Calculated properties

Task: estimate the r²SCAN result for NdZrCrB6 (space group Pbam).
Answer: atomic volume 10.4 A^3/atom